Relaxed structures from a DFT study of Zn on Si's site near the interface of amorphous SiO2 on amorphous InGaZnO4

They can include metastable forms and reference structures, such as a clean host or a free molecule. Learned potentials proposed many of the starting structures, and made any amorphous part.

A periodic cell (Ga20In20O150Si34Zn21, charge +1, net moment 1 μB), relaxed in r2SCAN:
245
Lattice="11 0 0 0 11 0 0 0 26.3236" pbc="T T T"
O 6.878 4.543 0.015
Si 9.327 10.081 0.086
O 4.752 10.294 0.089
O 7.631 9.965 0.153
O 9.767 0.553 0.425
O 6.738 1.897 0.448
O 1.553 7.488 0.52
Zn 8.859 2.154 0.629
O 4.644 3.752 0.603
Zn 0.453 5.8 0.583
Ga 6.302 0.155 0.729
O 2.164 2.514 0.741
O 2.095 10.425 0.824
In 5.41 5.81 0.924
O 9.547 6.045 0.992
O 6.629 7.498 1.171
O 10.011 9.048 1.167
In 8.63 7.592 1.896
Ga 0.943 8.749 1.885
Zn 3.03 3.89 1.977
In 1.93 1.017 2.203
O 9.092 3.252 2.195
O 1.103 4.761 2.195
O 6.098 10.796 2.498
O 4.342 5.428 2.696
Zn 4.664 9.388 2.677
O 2.757 8.471 2.821
Ga 10.738 3.636 2.865
O 0.007 7.503 3.085
O 6.054 2.872 3.18
O 0.763 10.256 3.162
O 0.501 2.043 3.34
O 3.553 10.95 3.318
O 3.193 2.555 3.447
Zn 7.907 2.512 3.487
Zn 3.717 7.018 3.743
O 8.202 8.565 3.683
Ga 5.609 4.543 3.786
Zn 7.461 10.316 3.849
O 7.069 5.664 3.919
Zn 0.861 5.942 3.889
In 5.075 1.232 4.001
Ga 2.301 9.846 4.132
O 8.602 0.853 4.239
O 5.181 8.253 4.255
O 10.421 4.563 4.501
In 10.688 0.631 4.658
In 10.019 8.214 4.783
Zn 6.889 7.439 4.865
O 2.467 6.174 4.956
Ga 2.6 2.231 5.17
O 6.231 10.932 5.28
O 1.789 0.586 5.409
In 8.463 4.961 5.364
O 4.832 4.61 5.457
O 7.355 3.179 5.596
O 2.698 9.053 5.705
O 10.488 9.898 5.799
O 4.301 1.909 5.929
O 8.671 6.972 5.864
Zn 5.098 9.376 5.938
O 0.272 7.064 6.111
O 10.161 1.892 6.3
O 1.916 3.594 6.255
Zn 10.926 3.683 6.306
Ga 3.212 4.985 6.271
In 7.971 1.232 6.355
Ga 1.992 7.548 6.499
Ga 5.7 3.519 6.732
O 6.259 7.987 6.904
O 9.502 4.788 7.297
In 2.064 10.522 7.252
O 3.244 6.459 7.408
Ga 10.041 6.663 7.471
O 6.204 1.855 7.612
O 4.306 10.167 7.565
O 8.108 10.558 7.638
Ga 4.583 0.989 7.672
O 6.592 4.933 7.698
Zn 10.013 9.891 7.686
O 4.051 3.954 7.91
Zn 5.379 6.601 8.033
Ga 7.533 8.808 7.955
O 1.686 8.632 8.182
O 2.83 1.284 8.271
Zn 10.459 1.697 8.303
O 9.254 8.142 8.295
O 8.581 2.219 8.447
O 0.382 0.009 8.452
Ga 2.492 3.069 8.5
Ga 8.015 4.036 8.585
O 0.65 3.267 8.749
O 0.438 6.175 8.726
Ga 6.976 1.39 9.377
In 2.333 6.975 9.388
O 4.438 7.624 9.488
Ga 10.824 4.699 9.607
O 5.156 0.693 9.683
O 6.875 8.992 9.688
In 4.81 9.617 9.712
O 6.757 3.236 9.913
Zn 5.011 4.166 9.873
O 8.988 4.944 9.908
Zn 0.998 9.655 9.942
O 3.274 3.089 10.28
O 3.445 5.639 10.621
O 6.216 5.873 10.632
O 2.914 10.145 10.753
O 10.332 10.256 10.778
O 7.756 0.622 10.911
In 3.239 1.155 10.937
In 8.399 9.516 10.982
O 1.461 8.041 11.092
Ga 7.957 5.833 11.212
O 9.838 2.525 11.336
O 0.606 4.974 11.26
Ga 4.777 6.782 11.293
Zn 2.447 4.276 11.563
O 8.986 7.312 11.637
Ga 10.584 0.867 11.66
In 7.816 2.64 11.769
O 1.295 1.548 11.882
O 4.756 8.51 12.078
O 5.748 2.592 12.273
In 0.241 6.881 12.291
Zn 10.735 3.771 12.549
O 7.769 4.62 12.617
In 2.678 8.967 12.736
O 3.665 1.238 13.048
O 7.562 9.327 13.017
O 4.487 5.686 13.139
O 9.926 0.066 13.273
Si 5.17 1.663 13.505
O 2.36 4.16 13.486
O 2.18 6.888 13.459
Ga 5.691 9.33 13.51
O 5.967 0.228 13.584
Zn 7.946 0.19 13.636
O 10.372 5.462 13.556
Zn 8.668 7.803 13.558
O 10.545 8.45 13.577
In 5.996 4.34 13.666
O 1.396 10.325 13.784
In 1.819 1.806 13.946
O 8.217 2.082 13.936
O 6.64 6.763 13.881
Si 3.033 5.585 13.969
Si 10.845 9.956 14.069
O 10.852 2.679 14.152
O 4.033 9.329 14.502
O 5.288 2.716 14.731
O 6.203 7.721 14.709
Si 9.42 2.577 14.918
Si 9.861 5.441 15.075
O 8.908 6.772 15.229
O 9 4.096 15.394
O 3.36 5.583 15.562
O 10.287 10.089 15.602
O 2.257 1.859 15.881
O 0.065 5.542 16.117
Si 4.09 9.661 16.115
O 9.622 1.604 16.194
O 5.357 10.664 16.239
Zn 7.531 6.793 16.364
O 7.863 10.737 16.503
Si 9.462 0.049 16.612
O 2.782 10.39 16.709
O 4.483 8.353 16.955
O 4.5 3.835 17.144
Si 3.427 5.031 17.098
Si 2.509 0.953 17.16
Si 6.479 0.195 17.261
O 6.326 1.798 17.425
O 6.32 6.43 17.531
O 1.948 4.584 17.607
Si 0.53 5.36 17.642
O 3.799 1.458 18.02
Si 4.988 2.552 17.991
Si 5.059 7.283 18.029
O 9.953 10.766 18.11
O 1.254 1.009 18.175
O 3.872 6.182 18.154
O 0.663 6.869 18.23
O 10.432 4.538 18.506
O 6.378 10.491 18.714
Si 10.924 0.709 19.012
O 10.044 2.037 19.303
O 5.572 8.069 19.368
O 5.376 3.059 19.482
O 2.586 8.17 19.58
Si 1.196 7.34 19.675
Si 10.26 3.553 19.787
Si 5.77 9.598 19.916
O 0.144 8.326 20.423
O 4.271 10.013 20.387
O 0.292 10.971 20.385
O 3.086 3.877 20.454
O 1.445 6.014 20.55
O 0.594 3.546 20.679
Si 4.672 3.816 20.709
O 9.036 4.062 20.734
O 5.157 5.36 20.853
Si 3.282 8.84 20.893
Si 1.77 4.538 21.095
O 6.668 9.755 21.244
Si 0.55 9.661 21.277
O 2.098 9.527 21.744
O 4.009 7.668 21.762
O 4.952 3.022 22.082
Si 4.965 6.403 22.076
Si 8.787 3.918 22.328
O 6.45 6.918 22.404
O 7.529 2.959 22.6
O 10.719 9.793 22.628
O 1.908 4.688 22.693
Si 6.677 10.327 22.783
O 6 0.795 22.891
O 8.852 7.995 22.865
Si 6.078 2.39 23.044
O 10.148 3.403 23.026
O 8.491 5.362 23.07
O 8.251 10.561 23.128
Si 7.801 6.842 23.241
O 4.35 5.563 23.345
Si 9.376 9.444 23.402
O 6.001 9.316 23.825
Si 2.9 5.052 23.903
O 5.751 2.845 24.567
Si 10.568 3.424 24.597
O 2.336 6.345 24.72
O 0.739 2.339 24.838
O 2.963 3.698 24.808
O 7.522 6.899 24.849
O 9.711 9.42 24.977
O 2.996 0.919 25.149
O 2.837 9.084 25.083
O 10.904 4.919 25.184
Si 2.248 2.366 25.445
O 9.133 3.161 25.351
In 8.702 5.258 25.641
In 6.16 8.453 25.643
Si 2.746 7.569 25.703
Si 3.153 10.468 25.91
Si 5.948 3.202 26.129
O 4.298 7.265 26.181

A periodic cell (Ga20In20O150Si34Zn21, charge +1, net moment 1 μB), relaxed in r2SCAN:
245
Lattice="11 0 0 0 11 0 0 0 26.3236" pbc="T T T"
O 6.884 4.55 0.021
Si 9.329 10.088 0.069
O 4.767 10.311 0.062
O 7.634 9.979 0.153
O 9.782 0.562 0.381
O 6.743 1.905 0.463
O 1.558 7.509 0.523
Zn 8.87 2.154 0.608
O 4.646 3.766 0.596
Zn 0.467 5.814 0.559
Ga 6.301 0.162 0.74
O 2.169 2.537 0.73
O 2.118 10.448 0.836
In 5.41 5.821 0.927
O 9.564 6.066 0.974
O 6.64 7.499 1.154
O 10.015 9.065 1.158
In 8.638 7.599 1.888
Ga 0.933 8.762 1.893
Zn 3.029 3.905 1.982
O 9.083 3.292 2.143
In 1.944 1.044 2.203
O 1.105 4.785 2.178
O 6.08 10.798 2.507
O 4.328 5.447 2.694
Zn 4.655 9.4 2.715
Ga 10.725 3.665 2.83
O 2.744 8.487 2.836
O 10.979 7.535 3.091
O 6.014 2.886 3.171
O 0.742 10.262 3.18
O 0.476 2.06 3.295
O 3.174 2.547 3.437
Zn 7.88 2.578 3.434
O 3.55 10.961 3.353
O 8.169 8.573 3.657
Ga 5.595 4.559 3.792
Zn 3.703 7.027 3.755
Zn 7.487 10.347 3.831
O 7.051 5.688 3.906
Zn 0.847 5.969 3.862
In 5.077 1.243 4.04
Ga 2.287 9.867 4.145
O 8.57 0.926 4.174
O 5.16 8.266 4.296
O 10.38 4.62 4.443
In 10.65 0.659 4.617
In 9.977 8.262 4.78
Zn 6.879 7.461 4.864
O 2.43 6.206 4.961
Ga 2.562 2.217 5.161
O 6.281 10.942 5.3
O 1.719 0.578 5.428
In 8.435 4.981 5.368
O 4.813 4.618 5.451
O 7.334 3.211 5.567
O 2.656 9.085 5.725
O 10.08 10.019 5.784
O 4.231 1.837 5.945
O 8.647 6.987 5.863
Zn 5.126 9.399 5.971
O 1.849 3.622 6.131
O 0.238 7.188 6.125
O 10.152 1.943 6.238
Zn 10.905 3.737 6.216
In 7.97 1.261 6.313
Ga 3.17 4.973 6.264
Ga 1.984 7.563 6.494
Ga 5.675 3.559 6.765
O 6.258 8.02 6.961
O 9.532 4.818 7.283
In 2.107 10.561 7.287
O 3.204 6.471 7.405
Ga 10.001 6.716 7.457
O 6.207 1.909 7.582
O 4.298 10.179 7.577
Ga 4.618 0.999 7.734
O 6.611 4.938 7.709
Zn 9.942 9.984 7.719
O 3.978 3.976 7.8
O 7.927 10.705 7.892
Zn 5.369 6.545 8.025
Ga 7.485 8.848 8.059
Zn 10.544 1.784 8.224
O 1.696 8.676 8.213
O 9.23 8.226 8.271
O 0.372 0.05 8.411
O 2.864 1.307 8.407
O 8.653 2.226 8.374
Ga 2.566 3.12 8.589
Ga 8.008 3.996 8.588
O 0.393 6.25 8.726
O 0.725 3.315 8.796
Ga 7.155 1.184 9.261
In 2.314 7.005 9.382
O 4.479 7.558 9.493
Ga 10.805 4.748 9.567
O 5.245 0.641 9.659
In 4.827 9.573 9.747
O 6.88 8.897 9.811
O 6.89 3.08 9.909
O 8.962 4.975 9.876
Zn 0.973 9.638 9.92
O 3.371 3.129 10.364
Zn 5.215 3.846 10.436
O 2.929 10.118 10.738
O 6.141 5.671 10.822
O 3.239 5.759 10.759
O 10.333 10.226 10.771
O 7.799 0.526 10.924
In 3.19 1.13 10.895
O 1.417 8.064 11.114
In 8.416 9.45 11.104
Ga 7.95 5.763 11.247
O 9.819 2.477 11.317
O 0.509 4.973 11.267
Ga 4.715 6.727 11.296
Zn 2.345 4.285 11.57
Ga 10.579 0.834 11.659
O 8.906 7.281 11.705
In 7.812 2.497 11.786
O 1.287 1.54 11.858
O 4.747 8.484 12.055
O 5.711 2.682 12.22
In 0.243 6.88 12.317
Zn 10.554 3.804 12.519
O 7.864 4.513 12.631
In 2.665 8.94 12.719
O 3.643 1.3 13.014
O 4.483 5.629 13.166
O 7.541 9.286 13.186
O 9.896 0.036 13.27
Si 5.151 1.707 13.45
O 5.953 0.271 13.47
O 2.325 4.146 13.503
O 2.178 6.87 13.491
Ga 5.67 9.338 13.472
O 10.35 5.484 13.587
O 10.487 8.425 13.591
In 6.083 4.402 13.734
Zn 8.634 7.709 13.68
O 1.383 10.274 13.741
Zn 7.924 0.143 13.818
In 1.819 1.94 13.914
O 8.196 2.05 14
Si 3.034 5.559 13.983
O 10.814 2.703 14.114
Si 10.839 9.932 14.054
O 6.808 6.64 14.166
O 5.854 7.481 14.534
O 4.049 9.363 14.476
O 5.327 2.727 14.691
Si 9.42 2.578 14.936
Si 9.961 5.404 15.134
O 9.014 4.102 15.431
O 9.122 6.779 15.45
O 3.337 5.544 15.582
O 10.328 10.093 15.603
O 2.223 1.86 15.863
O 0.233 5.355 16.094
Si 4.121 9.687 16.086
O 9.682 1.617 16.211
O 5.391 10.693 16.193
O 7.894 10.774 16.428
Si 9.503 0.056 16.601
Zn 7.786 6.641 16.596
O 2.812 10.4 16.687
O 4.537 8.383 16.924
Si 2.51 0.957 17.135
O 4.572 3.846 17.145
Si 3.473 5.02 17.115
Si 6.512 0.207 17.223
O 6.356 1.803 17.421
O 6.322 6.401 17.441
O 2.034 4.537 17.708
Si 0.607 5.289 17.655
O 3.807 1.472 17.981
Si 5.012 2.546 17.989
Si 5.106 7.293 17.98
O 3.916 6.204 18.133
O 9.946 10.757 18.11
O 1.265 0.979 18.169
O 0.684 6.827 18.187
O 10.46 4.512 18.499
O 6.434 10.478 18.664
Si 10.933 0.691 19.01
O 10.061 2.022 19.307
O 5.657 8.06 19.314
O 5.381 3.023 19.493
O 2.599 8.162 19.521
Si 1.217 7.322 19.628
Si 10.276 3.537 19.79
Si 5.814 9.592 19.87
O 4.3 9.993 20.303
O 0.167 8.308 20.381
O 0.288 10.951 20.384
O 3.1 3.856 20.484
O 1.477 6.003 20.51
O 0.608 3.543 20.681
Si 4.687 3.793 20.72
O 9.045 4.054 20.721
O 5.182 5.336 20.839
Si 3.306 8.83 20.828
Si 1.783 4.538 21.095
O 6.683 9.765 21.213
Si 0.572 9.632 21.255
O 4.037 7.662 21.693
O 2.131 9.518 21.689
Si 4.979 6.396 22.046
O 4.971 3.01 22.097
Si 8.797 3.916 22.319
O 6.461 6.912 22.379
O 7.546 2.949 22.595
O 10.764 9.735 22.624
O 1.896 4.722 22.69
O 8.861 7.982 22.845
Si 6.713 10.323 22.759
O 6.03 0.786 22.893
O 10.163 3.408 23.011
Si 6.101 2.381 23.054
O 8.494 5.359 23.053
O 8.295 10.557 23.072
Si 7.805 6.837 23.229
O 4.344 5.58 23.319
Si 9.398 9.427 23.381
O 6.055 9.302 23.801
Si 2.9 5.073 23.895
O 5.773 2.838 24.575
Si 10.575 3.435 24.584
O 2.345 6.363 24.723
O 0.748 2.352 24.826
O 2.971 3.714 24.791
O 7.524 6.894 24.834
O 9.699 9.411 24.962
O 3.001 0.936 25.145
O 2.836 9.104 25.086
O 10.909 4.929 25.169
O 9.137 3.17 25.33
Si 2.255 2.385 25.438
In 8.704 5.262 25.642
In 6.171 8.463 25.636
Si 2.752 7.589 25.707
Si 3.163 10.488 25.91
Si 5.955 3.209 26.138
O 4.305 7.284 26.18

A periodic cell (Ga20In20O150Si34Zn21, charge +1, net moment 1 μB), relaxed in r2SCAN:
245
Lattice="11 0 0 0 11 0 0 0 26.3236" pbc="T T T"
O 6.866 4.553 0.017
Si 9.313 10.091 0.1
O 4.722 10.297 0.124
O 7.617 9.974 0.159
O 6.718 1.905 0.428
O 9.75 0.56 0.458
O 1.54 7.487 0.524
Zn 8.839 2.164 0.626
O 4.629 3.762 0.6
Zn 0.445 5.798 0.585
Ga 6.286 0.165 0.724
O 2.142 2.513 0.738
O 2.061 10.422 0.818
In 5.401 5.818 0.927
O 9.54 6.037 1.006
O 6.628 7.5 1.172
O 9.997 9.05 1.174
In 8.628 7.589 1.907
Ga 0.929 8.753 1.884
Zn 3.021 3.89 1.968
In 1.909 1.016 2.198
O 9.089 3.243 2.204
O 1.095 4.758 2.199
O 6.093 10.811 2.496
Zn 4.645 9.399 2.643
O 4.338 5.43 2.697
O 2.736 8.474 2.816
Ga 10.732 3.633 2.875
O 10.995 7.502 3.088
O 6.058 2.876 3.18
O 0.751 10.262 3.16
O 3.537 10.951 3.303
O 0.509 2.05 3.369
O 3.197 2.558 3.437
Zn 7.907 2.498 3.494
Zn 3.707 7.024 3.73
O 8.2 8.566 3.696
Ga 5.606 4.545 3.783
O 7.07 5.663 3.92
Zn 0.854 5.94 3.889
Zn 7.441 10.312 3.854
In 5.064 1.235 3.982
Ga 2.29 9.848 4.13
O 8.6 0.838 4.248
O 5.173 8.261 4.218
O 10.412 4.559 4.512
In 10.685 0.62 4.666
Zn 6.874 7.437 4.849
In 10.018 8.204 4.794
O 2.466 6.172 4.949
Ga 2.593 2.231 5.154
O 6.203 10.937 5.273
O 1.8 0.581 5.404
In 8.457 4.962 5.371
O 4.835 4.618 5.458
O 7.349 3.175 5.603
O 2.708 9.04 5.696
O 10.587 9.866 5.8
O 4.302 1.922 5.919
O 8.669 6.973 5.881
Zn 5.073 9.369 5.91
O 0.272 7.038 6.119
O 1.912 3.588 6.248
O 10.152 1.878 6.308
Zn 10.918 3.668 6.317
Ga 3.206 4.978 6.258
In 7.96 1.23 6.361
Ga 1.992 7.538 6.497
Ga 5.692 3.507 6.724
O 6.242 7.965 6.856
In 2.049 10.506 7.24
O 9.487 4.779 7.309
O 3.235 6.44 7.407
Ga 10.05 6.643 7.486
O 8.152 10.496 7.522
Ga 4.572 0.981 7.641
O 6.192 1.845 7.628
O 4.304 10.16 7.552
O 6.582 4.915 7.709
Zn 10.035 9.857 7.668
O 4.044 3.937 7.904
Ga 7.539 8.779 7.885
Zn 5.387 6.591 8.014
O 1.691 8.611 8.179
O 2.826 1.267 8.255
Zn 10.435 1.669 8.311
O 9.253 8.12 8.311
O 8.557 2.199 8.457
Ga 2.479 3.049 8.483
O 0.379 10.992 8.453
Ga 8.016 4.027 8.592
O 0.637 3.241 8.721
O 0.447 6.148 8.738
Ga 6.932 1.418 9.417
In 2.35 6.943 9.393
O 4.441 7.616 9.458
Ga 10.849 4.664 9.62
O 6.864 9.013 9.603
O 5.135 0.688 9.697
In 4.799 9.611 9.685
Zn 4.994 4.178 9.825
O 6.744 3.258 9.939
O 9.015 4.873 9.943
Zn 0.998 9.615 9.925
O 3.249 3.07 10.264
O 3.547 5.611 10.619
O 6.3 5.946 10.59
O 2.891 10.122 10.734
O 10.328 10.207 10.758
O 7.764 0.625 10.906
In 3.235 1.135 10.91
In 8.399 9.48 10.887
O 1.458 7.999 11.081
O 0.683 4.927 11.247
Ga 8.002 5.804 11.227
O 9.873 2.482 11.342
Ga 4.846 6.807 11.258
Zn 2.535 4.273 11.591
O 9.052 7.259 11.637
Ga 10.575 0.803 11.654
In 7.855 2.646 11.79
O 1.302 1.435 11.888
O 4.756 8.544 12.01
O 5.76 2.542 12.274
In 0.264 6.824 12.302
Zn 10.893 3.668 12.537
O 7.724 4.629 12.661
In 2.688 8.964 12.71
O 7.553 9.279 12.855
O 3.685 1.154 13.025
O 4.674 5.867 13.213
O 9.941 10.969 13.273
O 2.258 6.948 13.43
Ga 5.681 9.327 13.447
Zn 7.965 0.126 13.543
Si 5.18 1.603 13.502
O 2.568 4.258 13.479
O 10.483 5.341 13.549
Zn 8.651 7.813 13.532
O 6.004 0.189 13.581
In 5.931 4.269 13.642
O 10.556 8.354 13.63
O 8.287 2.005 13.903
O 1.375 10.254 13.861
In 1.807 1.488 13.972
Si 3.162 5.693 13.965
O 10.943 2.549 14.111
Si 10.813 9.862 14.119
O 4.039 9.368 14.492
O 6.263 7.861 14.643
O 5.293 2.649 14.733
Si 9.51 2.466 14.882
Si 9.827 5.361 15.014
O 8.681 6.523 14.988
O 9.109 3.961 15.385
O 7.062 8.595 15.443
O 3.431 5.711 15.565
O 10.2 9.975 15.628
O 2.309 1.808 15.863
O 10.9 5.713 16.149
Si 4.13 9.677 16.116
O 9.737 1.512 16.16
O 5.342 10.744 16.262
Zn 7.599 6.848 16.42
O 7.864 10.815 16.635
Si 9.466 0.001 16.658
O 2.81 10.367 16.747
O 4.566 8.367 16.936
O 4.442 3.871 17.122
Si 3.422 5.116 17.085
Si 2.543 0.939 17.175
Si 6.452 0.266 17.305
O 6.314 1.875 17.435
O 1.907 4.71 17.515
Si 0.474 5.451 17.626
O 6.387 6.437 17.607
O 3.806 1.49 18.041
Si 4.966 2.614 17.986
Si 5.115 7.304 18.042
O 10.019 10.73 18.137
O 1.28 1.026 18.176
O 3.898 6.228 18.166
O 0.613 6.938 18.264
O 10.435 4.568 18.502
O 6.305 10.581 18.765
Si 10.956 0.725 19.018
O 10.059 2.052 19.268
O 5.564 8.121 19.386
O 5.356 3.139 19.469
O 2.552 8.189 19.63
Si 1.146 7.386 19.713
Si 10.264 3.567 19.768
Si 5.734 9.645 19.947
O 0.334 0.03 20.411
O 3.072 3.97 20.436
O 4.236 10.034 20.441
O 0.106 8.386 20.457
O 1.362 6.05 20.585
O 0.592 3.557 20.673
Si 4.655 3.876 20.704
O 9.032 4.061 20.716
O 5.17 5.405 20.878
Si 3.253 8.855 20.939
Si 1.742 4.577 21.098
Si 0.537 9.713 21.309
O 6.643 9.786 21.273
O 3.985 7.684 21.803
O 2.072 9.536 21.802
O 4.919 3.052 22.067
Si 4.957 6.432 22.107
Si 8.773 3.938 22.308
O 6.433 6.964 22.447
O 7.5 2.998 22.586
O 10.682 9.876 22.642
O 1.898 4.698 22.697
Si 6.642 10.361 22.808
O 5.97 0.832 22.894
O 8.845 8.033 22.869
Si 6.049 2.428 23.03
O 10.125 3.414 23.021
O 8.491 5.392 23.039
Si 7.808 6.867 23.242
O 8.211 10.59 23.173
O 4.343 5.57 23.364
Si 9.353 9.485 23.418
Si 2.89 5.053 23.909
O 5.954 9.363 23.858
O 5.728 2.883 24.555
Si 10.547 3.429 24.59
O 2.325 6.34 24.735
O 0.717 2.341 24.833
O 2.945 3.694 24.807
O 7.541 6.914 24.855
O 9.703 9.442 24.989
O 2.824 9.083 25.087
O 2.976 0.917 25.152
O 10.886 4.921 25.184
O 9.114 3.166 25.347
Si 2.226 2.364 25.442
In 8.694 5.265 25.648
In 6.16 8.454 25.646
Si 2.735 7.569 25.71
Si 3.131 10.467 25.915
Si 5.93 3.216 26.12
O 4.29 7.273 26.189

A periodic cell (Ga20In20O150Si34Zn21), relaxed in r2SCAN:
245
Lattice="11 0 0 0 11 0 0 0 26.3236" pbc="T T T"
O 6.874 4.551 0.004
O 7.628 9.976 0.148
Si 9.322 10.079 0.066
O 4.76 10.31 0.057
O 9.775 0.556 0.359
O 6.738 1.903 0.451
O 1.552 7.51 0.519
Zn 8.864 2.145 0.606
O 4.644 3.764 0.602
Zn 0.464 5.812 0.55
Ga 6.294 0.161 0.73
O 2.168 2.527 0.729
O 2.115 10.446 0.829
In 5.406 5.818 0.93
O 9.561 6.063 0.962
O 6.644 7.49 1.143
O 10.008 9.067 1.163
In 8.64 7.589 1.889
Ga 0.931 8.756 1.897
Zn 3.02 3.902 1.982
O 9.071 3.293 2.129
In 1.945 1.036 2.203
O 1.104 4.783 2.164
O 6.074 10.797 2.494
O 4.314 5.447 2.689
Zn 4.648 9.399 2.707
Ga 10.718 3.663 2.811
O 2.733 8.485 2.835
O 10.97 7.527 3.082
O 6.003 2.884 3.151
O 0.743 10.26 3.173
O 0.46 2.052 3.265
O 3.548 10.953 3.35
O 3.169 2.537 3.43
Zn 7.871 2.581 3.427
O 8.161 8.572 3.644
Ga 5.583 4.554 3.784
Zn 3.692 7.028 3.762
Zn 7.484 10.344 3.817
O 7.039 5.684 3.882
Zn 0.843 5.966 3.866
In 5.075 1.241 4.033
O 8.568 0.924 4.149
Ga 2.281 9.867 4.152
O 5.152 8.266 4.279
O 10.371 4.623 4.41
In 10.652 0.659 4.605
In 9.97 8.254 4.774
Zn 6.87 7.458 4.858
O 2.424 6.206 4.96
Ga 2.569 2.214 5.163
In 8.426 4.98 5.346
O 6.276 10.939 5.281
O 1.728 0.572 5.416
O 4.8 4.619 5.439
O 7.319 3.204 5.542
O 2.65 9.073 5.725
O 8.637 6.987 5.837
O 10.083 10.016 5.758
O 4.241 1.846 5.941
Zn 5.113 9.398 5.961
O 1.838 3.629 6.089
O 0.238 7.187 6.115
O 10.149 1.946 6.212
Zn 10.904 3.739 6.191
In 7.973 1.26 6.289
Ga 3.156 4.976 6.261
Ga 1.975 7.566 6.533
Ga 5.649 3.547 6.751
O 6.255 8.006 6.917
O 9.54 4.816 7.215
In 2.12 10.551 7.293
O 3.212 6.468 7.41
Ga 10.02 6.691 7.455
O 6.201 1.902 7.575
O 4.298 10.172 7.568
Ga 4.618 0.981 7.75
O 6.595 4.929 7.688
Zn 9.96 9.978 7.7
O 3.96 3.97 7.783
O 7.946 10.698 7.833
Zn 5.349 6.557 8.014
Ga 7.492 8.844 8
Zn 10.543 1.79 8.206
O 9.24 8.216 8.235
O 1.704 8.662 8.225
O 8.642 2.243 8.336
O 0.378 0.062 8.361
O 2.869 1.31 8.408
Ga 2.577 3.121 8.622
Ga 7.991 3.996 8.565
O 0.438 6.22 8.696
O 0.734 3.31 8.793
Ga 7.146 1.21 9.22
In 2.341 6.996 9.432
O 4.494 7.541 9.506
Ga 10.832 4.746 9.584
O 5.244 0.631 9.657
O 8.979 5.04 9.749
O 6.911 8.882 9.749
In 4.869 9.549 9.826
O 6.878 3.095 9.924
Zn 1.017 9.632 9.953
O 3.394 3.134 10.382
Zn 5.22 3.884 10.48
O 2.936 10.107 10.724
O 10.388 10.297 10.726
O 7.82 0.545 10.822
O 3.298 5.731 10.8
O 6.175 5.673 10.845
In 3.195 1.119 10.877
In 8.488 9.473 11.003
Ga 7.986 5.888 11.088
O 1.432 8.042 11.135
O 9.811 2.517 11.288
O 0.502 4.995 11.281
Ga 4.753 6.725 11.368
Ga 10.611 0.894 11.645
Zn 2.32 4.285 11.597
O 8.956 7.324 11.629
O 1.316 1.593 11.82
In 7.799 2.425 11.782
O 4.775 8.493 12.043
O 5.765 2.728 12.379
O 8.232 4.511 12.386
In 0.184 6.924 12.365
Zn 10.458 3.882 12.554
In 2.706 8.937 12.766
O 7.633 9.464 12.899
O 3.645 1.276 12.971
O 9.952 0.122 13.255
O 4.496 5.724 13.273
O 7.54 5.302 13.428
O 5.947 0.219 13.531
Si 5.136 1.617 13.504
O 2.384 4.163 13.527
O 2.15 6.902 13.523
O 10.403 8.481 13.548
Ga 5.792 9.178 13.55
Zn 7.945 0.168 13.744
O 10.398 5.514 13.658
Zn 8.453 7.771 13.674
O 1.383 10.271 13.722
In 1.816 1.94 13.897
O 8.193 2.086 13.982
In 5.83 4.297 13.99
Si 3.007 5.611 14.023
Si 10.825 9.956 14.026
O 10.823 2.691 14.075
O 6.571 7.782 14.433
O 4.065 9.294 14.486
O 5.165 2.567 14.815
Si 9.443 2.591 14.93
Si 9.833 5.494 15.173
O 8.931 6.796 15.41
O 9.052 4.079 15.452
O 3.33 5.573 15.62
O 10.317 10.105 15.578
O 2.204 1.821 15.845
Zn 7.166 7.052 16.029
O 0.126 5.493 16.137
Si 4.124 9.627 16.09
O 9.681 1.603 16.189
O 5.373 10.653 16.23
O 7.883 10.774 16.457
Si 9.491 0.048 16.59
O 2.81 10.363 16.677
O 4.51 8.335 16.963
Si 2.507 0.919 17.114
O 4.523 3.844 17.149
Si 6.497 0.188 17.237
Si 3.431 5.034 17.156
O 6.332 1.79 17.43
O 6.382 6.448 17.509
O 1.97 4.574 17.695
Si 0.543 5.35 17.664
O 3.79 1.458 17.97
Si 4.986 2.537 17.978
Si 5.117 7.259 18.027
O 9.948 10.755 18.1
O 1.271 0.955 18.161
O 3.907 6.178 18.198
O 0.677 6.864 18.247
O 10.441 4.539 18.531
O 6.415 10.475 18.692
Si 10.935 0.685 18.995
O 10.076 2.024 19.297
O 5.593 8.057 19.382
O 5.351 3.024 19.485
O 2.59 8.189 19.574
Si 1.214 7.339 19.68
Si 10.264 3.541 19.787
Si 5.799 9.589 19.895
O 0.163 8.312 20.45
O 4.301 10.019 20.372
O 0.289 10.957 20.381
O 3.076 3.847 20.484
O 1.487 6.021 20.563
O 0.582 3.558 20.704
Si 4.665 3.796 20.711
O 9.02 4.023 20.726
O 5.148 5.341 20.85
Si 3.301 8.853 20.876
Si 1.769 4.539 21.105
O 6.691 9.763 21.23
Si 0.57 9.657 21.28
O 2.124 9.548 21.735
O 4.016 7.674 21.75
O 4.958 3.012 22.09
Si 4.964 6.402 22.057
Si 8.785 3.906 22.319
O 6.455 6.908 22.379
O 7.531 2.951 22.62
O 10.744 9.785 22.64
O 1.899 4.696 22.706
O 8.857 7.99 22.836
Si 6.695 10.323 22.769
O 6.01 0.786 22.899
O 10.149 3.398 23.015
O 8.496 5.359 23.048
Si 6.08 2.382 23.052
O 8.27 10.559 23.115
Si 7.806 6.838 23.216
O 4.347 5.577 23.338
Si 9.386 9.432 23.388
O 6.024 9.303 23.807
Si 2.901 5.066 23.902
O 5.743 2.834 24.575
Si 10.571 3.433 24.583
O 2.339 6.357 24.728
O 0.745 2.352 24.827
O 2.972 3.712 24.806
O 7.527 6.897 24.824
O 9.693 9.384 24.968
O 2.995 0.932 25.136
O 2.832 9.1 25.081
O 10.906 4.93 25.161
O 9.137 3.171 25.336
Si 2.252 2.38 25.438
In 8.698 5.261 25.63
In 6.171 8.454 25.631
Si 2.748 7.587 25.706
Si 3.158 10.485 25.903
Si 5.946 3.208 26.132
O 4.299 7.283 26.184
